W7Mo5 (Cmmm), V substituting for W (site 2 of 3), 1 in 14 by HSE06 -> substitution energy E_sub -0.56 eV
In3Al2Sb5 (R3m), Sn substituting for Al (site 2 of 2), 1 in 8 by PBEsol -> substitution energy E_sub 0.65 eV
Y6FeIn2 (P-62m, no. 189), Ga substituting for In, 1 out of 6 by r2SCAN+rVV10 -> substitution energy E_sub 0.06 eV
Hf2ZrTaS8 (P2/m, no. 10), Bi substituting for Hf (site 1 of 2), 1 out of 4 by PET-OMAD-S (machine-learned potential) (remark: doubtful: it includes the strain energy of another functional's geometry) -> substitution energy E_sub 4.89 eV
WMo7 (R-3m, no. 166), Nb substituting for Mo (site 1 of 3), 1 out of 28 by r2SCAN+rVV10 -> substitution energy E_sub -0.41 eV
HfTa2MoC3 (R3m), Pb substituting for Ta (site 1 of 2), 1 in 8 by OFR2 (remark: doubtful: it includes the strain energy of another functional's geometry) -> substitution energy E_sub 3.30 eV
1T-niobium disulfide, Cu substituting for Nb, 1 out of 9 by r2SCAN (remark: doubtful: it includes the strain energy of another functional's geometry) -> substitution energy E_sub 3.27 eV
RaHfO3 (Pm-3m, no. 221), Sr substituting for Ra, 1 out of 8 by PET-MAD-S 1.6 (machine-learned potential) -> substitution energy E_sub -0.39 eV
palladium silicide (Pd2Si) (P31m, no. 157), W substituting for Si (site 2 of 2), 1 out of 9 by PET-OMAD-S (machine-learned potential) -> substitution energy E_sub 3.23 eV
Al4NP3 (Cm, no. 8), Sn substituting for Al (site 3 of 4), 1 out of 16 by mBEEF (remark: doubtful: it includes the strain energy of another functional's geometry) -> substitution energy E_sub 2.72 eV
La2Cu4AlSn3 (C222, no. 21), In substituting for Sn (4-fold site), 1 out of 9 by optB88-vdW (remark: doubtful: it includes the strain energy of another functional's geometry) -> substitution energy E_sub 0.24 eV
InGa5P4As2 (C222, no. 21), Zn substituting for Ga (site 1 of 3), 1 out of 10 by TM (remark: doubtful: it includes the strain energy of another functional's geometry) -> substitution energy E_sub 0.91 eV
Pt8Ga (I4/mmm, no. 139), Ag substituting for Pt (next to 2 Ga and 10 Pt), 1 out of 24 by r2SCAN -> substitution energy E_sub 0.24 eV
AgInS2 (Pmn21), As substituting for S (next to 1 Ag and 3 In), 1 in 16 by HSE06 (remark: doubtful: it includes the strain energy of another functional's geometry) -> substitution energy E_sub 1.02 eV
Zr5Ge4 (P6_3/mcm, no. 193), Ta substituting for Zr (7-fold site), 1 out of 20 by r2SCAN+SOC (remark: doubtful: it includes the strain energy of another functional's geometry) -> substitution energy E_sub 1.24 eV
Hf3Zr5N8 (R-3m), Bi substituting for Zr (site 3 of 3), 1 in 10 by r2SCAN -> substitution energy E_sub 7.70 eV